Y4N2STe2 in C2/m by LDA => directional harmonic mean hole mass ⟨1/mh*⟩⁻¹ 0.344 m_0
ordered PbCdS1.5Te0.5 in Cm, #8 by r²SCAN+SOC (remark: doubtful) => directional harmonic mean hole mass ⟨1/mh*⟩⁻¹ 0.570 m_0